According to HSE06 hybrid DFT, hexagonal TiAs (titanium arsenide) in P-6m2 (-3% isotropic strain within the (0001) plane) has a net moment of 0.45 μB per atom. At the rVV10 level, orthorhombic V2WTaS8 in Pmm2 ((010) plane strained biaxially by +2.4%, remaining dimensions unchanged) shows a net moment of 0.16 μB per atom. According to PBEsol+SOC, Mn3Si in Pm-3n has a net moment of 0.42 μB per atom. At the BEEF-vdW level, hexagonal NiGe (nickel germanide) in P6_3/mmc (keeping the NiSn lattice) shows a net moment of 0.00 μB per atom. At the r2SCAN-L level, orthorhombic Mn3CoB2 in Fmm2 (keeping the PdMn3B2 lattice) shows a net moment of 1.59 μB per atom. According to revTPSS, L12 trinickel aluminide (uniaxial strain ∥ [001]: +2%) has a net moment of 0.20 μB per atom. Experimentally, unstrained Ni3Al (Pm-3m) has a saturation moment per atom of 0.0563 μB (magnetization measurement). According to DFT (PBEsol), triclinic Cu3V2O8 (copper(II) orthovanadate) in P-1 (remark: doubtful: it relaxed to a cell whose proportions differ from the given one's by over 8%) has a net moment of 0.08 μB per atom. At the PBEsol+U level, anti-ThCr2Si2-type BiGd2O2 (uniaxial strain ∥ [001]: +0.5%) shows a net moment of 2.80 μB per atom. At the vdW-DF-cx level, Hf5Co3 in P4/mmm shows a net moment of 0.07 μB per atom. According to BLYP, Ti3WO8 in Immm has a net moment of 0.08 μB per atom. According to rev-vdW-DF2+SOC, FePtNi2N in P4/mmm (remark: not the ground state) has a net moment of 0.00 μB per atom. At the r2SCAN meta-GGA level, Cu6SiO8 in F-43m shows a net moment of 0.40 μB per atom.